formula & space group & method & density of states within about 0.4 eV of the Fermi energy [states/eV per atom] \\
\hline
rhombohedral Y8Bi3SbTe4 & R-3m, no. 166 & optB88-vdW & 0.443 \\